Calculated properties

Formula	Space group	Case	Functional	Remark	Result
monoclinic Al7Sn3	#12	-	r2SCAN	doubtful	mean density of states in a window of roughly ±0.2 eV centred on EF 0.386 states/eV per atom
tetragonal HfNbPd	#129	in the unit cell of HfNbAg	mBEEF	-	mean density of states in a window of roughly ±0.2 eV centred on EF 0.779 states/eV per atom
2H-silver	-	under +1.5% shear between [11-20] and [0001]	PBEsol+D3(BJ)	-	mean density of states in a window of roughly ±0.2 eV centred on EF 0.275 states/eV per atom; average Fermi velocity 13.32 10⁵ m/s; strain energy Es 0.131 meV/atom; shear stress 0.388 GPa
CaHfPt2	P4/mmm	on the lattice of CaHfNi2	HSE06	-	mean density of states in a window of roughly ±0.2 eV centred on EF 0.386 states/eV per atom; average Fermi velocity 7.417 10⁵ m/s
orthorhombic MoV	#35	-	r2SCAN	-	mean density of states in a window of roughly ±0.2 eV centred on EF 0.827 states/eV per atom; isotropically averaged Drude plasma energy 6.769 eV; orientation-averaged ρλ product 6.614 10⁻¹⁶ Ω m²
cubic AgSc2Zn	#225	-	LAK	-	mean density of states in a window of roughly ±0.2 eV centred on EF 0.716 states/eV per atom; average Fermi velocity 4.925 10⁵ m/s
tetragonal BaIn3Mg	#119	-	HSE06	-	mean density of states in a window of roughly ±0.2 eV centred on EF 0.270 states/eV per atom
cubic CuPtTaZn	#216	-	optB88-vdW	-	mean density of states in a window of roughly ±0.2 eV centred on EF 0.333 states/eV per atom; average Fermi velocity 2.923 10⁵ m/s
tetragonal Mo8W	#139	(100)-plane biaxial strain: +3.6%, cell clamped out of plane	r2SCAN	-	mean density of states in a window of roughly ±0.2 eV centred on EF 0.566 states/eV per atom; strain energy Es 77.50 meV/atom; mean biaxial stress (tension positive) 20.26 GPa
orthorhombic GaRe5	#65	-	WC	-	mean density of states in a window of roughly ±0.2 eV centred on EF 0.954 states/eV per atom
rhombohedral B4NPSb2	#160	-	LDA	-	mean density of states in a window of roughly ±0.2 eV centred on EF 0.119 states/eV per atom
BaSr	P-3m1	-	PBEsol	-	mean density of states in a window of roughly ±0.2 eV centred on EF 1.503 states/eV per atom; average Fermi velocity 1.937 10⁵ m/s; isotropically averaged Drude plasma energy 1.958 eV; bare in-plane plasma frequency ωp,ab 1.979 eV; c-axis Drude plasma frequency 1.915 eV; orientation-averaged ρλ product 29.93 10⁻¹⁶ Ω m²
tetragonal Fe4Ir	#87	-	PBEsol	-	mean density of states in a window of roughly ±0.2 eV centred on EF 0.956 states/eV per atom; spin polarisation in the vicinity of the Fermi level 2.88 %; polycrystalline shear modulus in the Voigt-Reuss-Hill approximation 104.2 GPa; Young's modulus (Voigt–Reuss–Hill average) 268.4 GPa; elastic constant C11 347.2 GPa; elastic constant C12 128.5 GPa
hexagonal Ag3Cd2Sr	#191	-	r2SCAN	-	mean density of states in a window of roughly ±0.2 eV centred on EF 0.296 states/eV per atom; isotropically averaged Drude plasma energy 6.137 eV; bare in-plane plasma frequency ωp,ab 5.162 eV; c-axis Drude plasma frequency 7.726 eV; orientation-averaged ρλ product 13.58 10⁻¹⁶ Ω m²; (ρλ)_ab 17.80 10⁻¹⁶ Ω m²
monoclinic Br4OTlW	#12	-0.8% (100) biaxial strain	HSE06	-	mean density of states in a window of roughly ±0.2 eV centred on EF 0.503 states/eV per atom
BaZn3Si	R3m	-	PBEsol+SOC	-	mean density of states in a window of roughly ±0.2 eV centred on EF 0.471 states/eV per atom